DFT results

orthorhombic-II hafnium oxide, Ru at the Hf position (RuHf), 1/8 substitution | LDA | total spin magnetic moment of the cell 2 Bohr magnetons | maximum atom-resolved spin moment 1.428 Bohr magnetons
tetragonal germanium disulfide in I-42d, Pd at the Ge position (PdGe), 1/10 substitution | PBEsol | total spin magnetic moment of the cell 2 Bohr magnetons | maximum atom-resolved spin moment 0.442 Bohr magnetons
monoclinic CoCaF5 in C2/c, Sr at the Ca position (SrCa), 1/4 substitution | LDA+U (remark: not the ground state) | total spin magnetic moment of the cell 16 Bohr magnetons | maximum atom-resolved spin moment 3.194 Bohr magnetons
Li2MnTeO6 in C2, neutral O vacancy (site 2 of 3), 30-atom cell | PBEsol | total spin magnetic moment of the cell 9 Bohr magnetons | maximum atom-resolved spin moment 2.446 Bohr magnetons
monoclinic Zn5CdS5Se in Cm, As at the S position (AsS) (site 1 of 5), 1/15 substitution | LDA (remark: doubtful: the moment doesn't fit the electron count, so bands are partly filled on this k-mesh) | total spin magnetic moment of the cell 0.723 Bohr magnetons | maximum atom-resolved spin moment 0.318 Bohr magnetons
tetragonal Zn3Mg4O7 in I4/mmm, Ag at the Zn position (AgZn) (site 2 of 2), 6.67% Ag doping | PBEsol (remark: doubtful: the moment doesn't fit the electron count, so bands are partly filled on this k-mesh) | total spin magnetic moment of the cell 0.778 Bohr magnetons | maximum atom-resolved spin moment 0.291 Bohr magnetons
tetragonal Nb3Ba2CsO10 in P4/mmm, neutral vacant O site (VO) (site 4 of 4), 32 atoms per supercell | r2SCAN (remark: doubtful: the moment doesn't fit the electron count, so bands are partly filled on this k-mesh) | total spin magnetic moment of the cell 1.178 Bohr magnetons | maximum atom-resolved spin moment 0.339 Bohr magnetons
Fr2RbScF6 in Fm-3m, Zr substituting for Sc, 1 in 4 | PBEsol (remark: doubtful) | total spin magnetic moment of the cell 0.479 Bohr magnetons | maximum atom-resolved spin moment 0.359 Bohr magnetons
wadsleyite (magnesium orthosilicate), Cd at the Si position (CdSi), 1/8 substitution | PBEsol | total spin magnetic moment of the cell 2 Bohr magnetons | maximum atom-resolved spin moment 0.387 Bohr magnetons
NaGaTe2 in I-42d, Si substituting for Ga, 1 in 8 | EV93 | total spin magnetic moment of the cell 0.995 Bohr magnetons | maximum atom-resolved spin moment 0.157 Bohr magnetons
trigonal PbScIO6 in P312, neutral interstitial H (H_i), 27 atoms per supercell | TASK | total spin magnetic moment of the cell 1 Bohr magnetons | maximum atom-resolved spin moment 0.185 Bohr magnetons
scandium oxybromide, Ti at the Sc position (TiSc) in a sheet, 1/8 substitution | PBEsol+SOC | total spin magnetic moment of the cell 1 Bohr magnetons | maximum atom-resolved spin moment 0.820 Bohr magnetons | magnitude of the largest atomic orbital magnetic moment 0.059 Bohr magnetons
IrSF, Ni at the Ir position (NiIr) in a sheet, 1/12 substitution | r2SCAN+rVV10 | total spin magnetic moment of the cell 1 Bohr magnetons | maximum atom-resolved spin moment 1.177 Bohr magnetons
ReO2F3 in P21/c, Cl substituting for O (site 2 of 2), 1 in 16 | r2SCAN | total spin magnetic moment of the cell 1 Bohr magnetons
orthorhombic ZrCs2I3Cl3 in Fmm2, Te at the Cl position (TeCl) (site 2 of 2), 16.7% Te doping | r2SCAN+SOC | total spin magnetic moment of the cell 0.964 Bohr magnetons | maximum atom-resolved spin moment 0.421 Bohr magnetons | magnitude of the largest atomic orbital magnetic moment 0.104 Bohr magnetons
orthorhombic lithium tantalate in Cmcm, Mo at the Ta position (MoTa), 1/6 substitution | PBEsol | total spin magnetic moment of the cell 1 Bohr magnetons